- FeLiPO4 (I-4, #82), FM: PBE calculated band gap 0.25 eV
- cubic SrTiO3 (Pm-3m), +2.4% biaxial strain in the (001) plane, other dimensions held: PBE mean distance to the closest neighbouring atom 2.159 Å, minimum first-shell coordination distance d_min of Ti 1.971 Å, distance from Ti to its farthest first-shell neighbor 2.018 Å